DFT results

Compound & Space group & Case & Method & Remark & Result & lab value \\
\hline
C1 Hf1 N1 V1 & R3m, no. 160 & biaxially strained by -1% in the (0001) plane & WC & - & density of states within about 0.2 eV of the Fermi level 0.415 states/eV per atom; mean Fermi velocity 4.232 10⁵ m/s; energy relative to the unstrained cell 3.410 meV/atom; mean in-plane stress, positive in tension -5.850 GPa & - \\
tungsten molybdenum silicide WMo$_{2}$Si$_{6}$ & C222, no. 21 & -4.5% uniaxial strain parallel to [010] & DFT-PBE & without LO-TO splitting & top optical phonon 453 cm⁻¹ & - \\
ordered PbS$_{0.5}$Se$_{0.5}$ & R$\bar{3}$m, no. 166 & [1$\bar{1}$00], [0001] shear strain component = +4.5% & DFT-PBE & without LO-TO splitting & top optical phonon 191 cm⁻¹ & - \\
barium calcium zirconium oxide Ba$_{2}$CaZr$_{3}$O$_{9}$ & Cmmm, no. 65 & with the lattice vectors of Ba$_{2}$CaTi$_{3}$O$_{9}$ & hybrid DFT (HSE06) & - & computed band gap 5.01 eV & - \\
ordered ZnTe$_{0.5}$Se$_{0.5}$ & P$\bar{4}$m2, no. 115 & biaxially strained by +1% in the (100) plane & Stillinger-Weber (force field) & - & volume 26.0 Å³ per atom & - \\
Cu3 F3 N1 & Pm$\bar{3}$m, no. 221 & - & DFT-PBEsol & - & density 6.072 g/cm³; mean distance to the nearest neighbour 2.076 Å; lattice constant a 4.151 Å; mean distance from the Cu site to its 6 nearest neighbours 2.076 Å & - \\
intermetallic AuAg$_{2}$Sn$_{3}$ & Fmm2, no. 42 & -2% uniaxial strain parallel to [100] & DFT-PBEsol & - & longest distance from Au to its first shell of neighbours 2.923 Å; mean transverse strain 0.678 % & - \\
Mo2Ru3 & R-3m & -1% biaxial strain in the (10-10) plane & PW91 & - & density of states within about 0.2 eV of the Fermi level 1.240 states/eV per atom & - \\
Al2 B1 Ga1 N4 & P3m1, no. 156 & - & DFT-PBE & - & computed band gap 3.52 eV & - \\
gallium aluminum phosphide Ga$_{5}$AlP$_{6}$ & Cm, no. 8 & [001], [010] shear strain component = +1.5% & GLLB-SC & - & computed band gap 2.53 eV & - \\
intermetallic AuCuSn$_{2}$ & P$\bar{3}$m1, no. 164 & biaxially strained by +3% in the (10$\bar{1}$0) plane & DFT-PBEsol & - & volume 20.8 Å³ per atom & - \\
tin oxide SnO$_{2}$ & P6$_{2}$22, no. 180 & - & DFT (r2SCAN) & doubtful: it includes the strain energy of another functional's geometry & energy of formation -1.41 eV per atom & SnO2 (tetragonal, P42/mnm): formation enthalpy = -577.63 kJ/mol (298 K) \\